{"formula": "TeO3", "sg": "Pnna, #52", "xc": "r²SCAN", "electron density of states mass [m_e]": 0.45, "effective density of conduction states at 300 K [per cm³]": 7.5e+18, "distance to the next conduction band [eV]": 1.63, "hole mass [m_e]": 2.9, "hole density of states mass [m_e]": 3.6, "effective density of valence states at 300 K [per cm³]": 1.7e+20}
{"formula": "GaN3H9F3", "sg": "P2_1/c, #14", "xc": "r2SCAN+rVV10", "electron density of states mass [m_e]": 0.49, "effective density of conduction states at 300 K [per cm³]": 8.7e+18, "distance to the next conduction band [eV]": 2.10, "hole mass [m_e]": 20, "hole density of states mass [m_e]": 18, "effective density of valence states at 300 K [per cm³]": 1.9e+21}
{"formula": "SrO2", "sg": "Pnma", "xc": "r²SCAN", "electron density of states mass [m_e]": 1.7, "effective density of conduction states at 300 K [per cm³]": 5.5e+19, "distance to the next conduction band [eV]": 0.00, "hole mass [m_e]": 1.6, "hole density of states mass [m_e]": 3.4, "effective density of valence states at 300 K [per cm³]": 1.5e+20}
{"formula": "C11H7ClFN3O", "sg": "Cc, #9", "xc": "r2SCAN+rVV10", "electron density of states mass [m_e]": 5.8, "effective density of conduction states at 300 K [per cm³]": 3.5e+20, "distance to the next conduction band [eV]": 0.00, "hole mass [m_e]": 5.0, "hole density of states mass [m_e]": 5.1, "effective density of valence states at 300 K [per cm³]": 2.9e+20}
{"formula": "VNp2Li2S6", "sg": "C2/m, #12", "xc": "r²SCAN", "electron density of states mass [m_e]": 9.7, "effective density of conduction states at 300 K [per cm³]": 7.5e+20, "distance to the next conduction band of its spin [eV]": 0.00, "distance to the conduction bottom of the other spin [eV]": 0.89, "hole mass [m_e]": 5.4, "hole density of states mass [m_e]": 3.2}
{"formula": "jadeite (NaAlSi2O6)", "sg": "C2/c", "xc": "r²SCAN", "electron density of states mass [m_e]": 0.44, "effective density of conduction states at 300 K [per cm³]": 7.3e+18, "distance to the next conduction band [eV]": 3.20, "hole mass [m_e]": 5.1, "hole density of states mass [m_e]": 5.8, "effective density of valence states at 300 K [per cm³]": 3.5e+20}
{"formula": "AlPrBaSe4", "sg": "P2_1/m, #11", "xc": "r2SCAN+rVV10", "electron density of states mass [m_e]": 0.59, "effective density of conduction states at 300 K [per cm³]": 1.1e+19, "distance to the next conduction band [eV]": 1.09, "hole mass [m_e]": 0.65, "hole density of states mass [m_e]": 1.4, "effective density of valence states at 300 K [per cm³]": 4e+19}
{"formula": "Mn2MgO8", "sg": "P-3m1, #164", "xc": "r2SCAN+rVV10", "electron density of states mass [m_e]": 6.4, "effective density of conduction states at 300 K [per cm³]": 4e+20, "distance to the next conduction band [eV]": 0.00, "hole mass [m_e]": 3.4, "hole density of states mass [m_e]": 12, "effective density of valence states at 300 K [per cm³]": 9.8e+20}
{"formula": "La2Ba2Ge4O13", "sg": "C2/c, #15", "xc": "r²SCAN", "electron density of states mass [m_e]": 0.46, "effective density of conduction states at 300 K [per cm³]": 7.8e+18, "distance to the next conduction band [eV]": 0.41, "hole mass [m_e]": 12, "hole density of states mass [m_e]": 12, "effective density of valence states at 300 K [per cm³]": 1e+21}
{"formula": "CuCsCl3", "sg": "P6_122, #178", "xc": "r2SCAN+rVV10", "electron density of states mass [m_e]": 8.2, "effective density of conduction states at 300 K [per cm³]": 5.9e+20, "distance to the next conduction band of its spin [eV]": 0.00, "hole mass [m_e]": 12, "hole density of states mass [m_e]": 6.4, "effective density of valence states at 300 K [per cm³]": 4e+20}
{"formula": "U2Rb2S5", "sg": "Cmce, #64", "xc": "r2SCAN+rVV10", "electron density of states mass [m_e]": 6.5, "effective density of conduction states at 300 K [per cm³]": 4.2e+20, "distance to the next conduction band of its spin [eV]": 0.02, "hole mass [m_e]": 11, "hole density of states mass [m_e]": 7.4, "effective density of valence states at 300 K [per cm³]": 5.1e+20}
{"formula": "InPO4", "sg": "Pnma", "xc": "r²SCAN", "electron density of states mass [m_e]": 0.41, "effective density of conduction states at 300 K [per cm³]": 6.7e+18, "distance to the next conduction band [eV]": 1.69, "hole mass [m_e]": 2.2, "hole density of states mass [m_e]": 6.9, "effective density of valence states at 300 K [per cm³]": 4.5e+20}
{"formula": "CuCm4O7", "sg": "C2/m, #12", "xc": "r²SCAN", "electron density of states mass [m_e]": 6.0, "effective density of conduction states at 300 K [per cm³]": 3.7e+20, "distance to the next conduction band of its spin [eV]": 1.78, "hole mass [m_e]": 3.8, "hole density of states mass [m_e]": 7.6, "effective density of valence states at 300 K [per cm³]": 5.2e+20}
{"formula": "Tl3SbBr6", "sg": "P4_2/m, #84", "xc": "r2SCAN+rVV10", "electron density of states mass [m_e]": 0.57, "effective density of conduction states at 300 K [per cm³]": 1.1e+19, "distance to the next conduction band [eV]": 0.10, "hole mass [m_e]": 0.97, "hole density of states mass [m_e]": 2.0, "effective density of valence states at 300 K [per cm³]": 7.2e+19}
{"formula": "Mn2O(PO4)", "sg": "Pnma", "xc": "r2SCAN+U", "electron density of states mass [m_e]": 3.1, "effective density of conduction states at 300 K [per cm³]": 1.4e+20, "distance to the next conduction band of its spin [eV]": 0.00, "distance to the conduction bottom of the other spin [eV]": 1.97, "hole mass [m_e]": 2.4, "hole density of states mass [m_e]": 2.8}
{"formula": "C10H8Cl2N2OSV", "sg": "P-1, #2", "xc": "r2SCAN+rVV10", "electron density of states mass [m_e]": 7.8, "effective density of conduction states at 300 K [per cm³]": 5.5e+20, "distance to the next conduction band of its spin [eV]": 0.21, "hole density of states mass [m_e]": 20, "effective density of valence states at 300 K [per cm³]": 2.3e+21, "distance to the next valence band of its spin [eV]": 1.18}
{"formula": "W3Cr2O12", "sg": "R-3, #148", "xc": "r2SCAN+U", "electron density of states mass [m_e]": 19, "effective density of conduction states at 300 K [per cm³]": 2e+21, "distance to the next conduction band of its spin [eV]": 0.00, "hole mass [m_e]": 45, "hole density of states mass [m_e]": 19, "effective density of valence states at 300 K [per cm³]": 2.2e+21}
{"formula": "ScBa2SbO6", "sg": "Fm-3m, #225", "xc": "r²SCAN", "electron density of states mass [m_e]": 1.2, "effective density of conduction states at 300 K [per cm³]": 3.4e+19, "distance to the next conduction band [eV]": 1.01, "hole mass [m_e]": 2.0, "hole density of states mass [m_e]": 6.7, "effective density of valence states at 300 K [per cm³]": 4.4e+20}
{"formula": "AlAsS4", "sg": "I-4, #82", "xc": "r2SCAN+rVV10", "electron density of states mass [m_e]": 0.69, "effective density of conduction states at 300 K [per cm³]": 1.4e+19, "distance to the next conduction band [eV]": 1.80, "hole mass [m_e]": 1.6, "hole density of states mass [m_e]": 4.6, "effective density of valence states at 300 K [per cm³]": 2.5e+20}
{"formula": "CsNa3Pa4O12", "sg": "Im-3", "xc": "r²SCAN", "electron density of states mass [m_e]": 4.8, "effective density of conduction states at 300 K [per cm³]": 2.6e+20, "distance to the next conduction band [eV]": 0.09, "hole mass [m_e]": 1.6, "hole density of states mass [m_e]": 3.7, "effective density of valence states at 300 K [per cm³]": 1.8e+20}
{"formula": "Cd3BaBr8", "sg": "R-3m, #166", "xc": "r2SCAN+rVV10", "electron density of states mass [m_e]": 0.33, "effective density of conduction states at 300 K [per cm³]": 4.7e+18, "distance to the next conduction band [eV]": 0.72, "hole mass [m_e]": 1.8, "hole density of states mass [m_e]": 8.4, "effective density of valence states at 300 K [per cm³]": 6.1e+20}
{"formula": "MgSr2S3", "sg": "P-3m1, #164", "xc": "r²SCAN", "electron density of states mass [m_e]": 1.1, "effective density of conduction states at 300 K [per cm³]": 2.8e+19, "distance to the next conduction band [eV]": 1.57, "hole mass [m_e]": 0.77, "hole density of states mass [m_e]": 0.77, "effective density of valence states at 300 K [per cm³]": 1.7e+19}
{"formula": "C9H21AuBr5P", "sg": "Cc, #9", "xc": "r2SCAN+rVV10", "electron density of states mass [m_e]": 9.4, "effective density of conduction states at 300 K [per cm³]": 7.3e+20, "distance to the next conduction band [eV]": 0.00, "hole mass [m_e]": 12, "hole density of states mass [m_e]": 8.0, "effective density of valence states at 300 K [per cm³]": 5.7e+20}
{"formula": "MnNa2KBr6", "sg": "P1, #1", "xc": "r2SCAN+U+rVV10", "electron density of states mass [m_e]": 7.8, "effective density of conduction states at 300 K [per cm³]": 5.4e+20, "distance to the next conduction band of its spin [eV]": 4.21, "distance to the conduction bottom of the other spin [eV]": 2.98, "hole mass [m_e]": 13, "hole density of states mass [m_e]": 8.7}
{"formula": "SnInLiF6", "sg": "P-31c, #163", "xc": "r²SCAN", "electron density of states mass [m_e]": 0.64, "effective density of conduction states at 300 K [per cm³]": 1.3e+19, "distance to the next conduction band [eV]": 1.09, "hole mass [m_e]": 1.3, "hole density of states mass [m_e]": 1.9, "effective density of valence states at 300 K [per cm³]": 6.8e+19}
{"formula": "PtCa4O6", "sg": "R-3c, #167", "xc": "r²SCAN", "electron density of states mass [m_e]": 6.0, "effective density of conduction states at 300 K [per cm³]": 3.7e+20, "distance to the next conduction band [eV]": 0.00, "hole mass [m_e]": 4.2, "hole density of states mass [m_e]": 9.3, "effective density of valence states at 300 K [per cm³]": 7.1e+20}
{"formula": "TiGeF6", "sg": "Fm-3m, #225", "xc": "r2SCAN+U", "electron density of states mass [m_e]": 28, "effective density of conduction states at 300 K [per cm³]": 3.7e+21, "distance to the next conduction band [eV]": 0.00, "hole mass [m_e]": 0.68, "hole density of states mass [m_e]": 1.7, "effective density of valence states at 300 K [per cm³]": 5.6e+19}
{"formula": "AuAsO4", "sg": "I-4, #82", "xc": "r²SCAN", "electron density of states mass [m_e]": 7.7, "effective density of conduction states at 300 K [per cm³]": 5.4e+20, "distance to the next conduction band [eV]": 1.07, "hole mass [m_e]": 6.3, "hole density of states mass [m_e]": 16, "effective density of valence states at 300 K [per cm³]": 1.6e+21}
{"formula": "CoCuO3", "sg": "R-3, #148", "xc": "r2SCAN+U", "electron density of states mass [m_e]": 13, "effective density of conduction states at 300 K [per cm³]": 1.2e+21, "distance to the next conduction band of its spin [eV]": 0.11, "hole mass [m_e]": 3.0, "hole density of states mass [m_e]": 10, "effective density of valence states at 300 K [per cm³]": 8.4e+20}
{"formula": "Ti5Sr3O12", "sg": "C2/c, #15", "xc": "r2SCAN+U", "electron density of states mass [m_e]": 5.7, "effective density of conduction states at 300 K [per cm³]": 3.4e+20, "distance to the next conduction band of its spin [eV]": 0.00, "hole mass [m_e]": 33, "hole density of states mass [m_e]": 11, "effective density of valence states at 300 K [per cm³]": 9e+20}
{"formula": "ErDy2Rb3O6", "sg": "C2/m, #12", "xc": "r²SCAN", "electron density of states mass [m_e]": 1.3, "effective density of conduction states at 300 K [per cm³]": 3.7e+19, "distance to the next conduction band [eV]": 0.91, "hole mass [m_e]": 2.2, "hole density of states mass [m_e]": 6.7, "effective density of valence states at 300 K [per cm³]": 4.4e+20}
{"formula": "NaCuZrCl6", "sg": "P-31c", "xc": "r2SCAN+rVV10", "electron density of states mass [m_e]": 17, "effective density of conduction states at 300 K [per cm³]": 1.7e+21, "distance to the next conduction band [eV]": 0.00, "hole density of states mass [m_e]": 39, "effective density of valence states at 300 K [per cm³]": 6e+21, "distance to the next valence band [eV]": 0.00}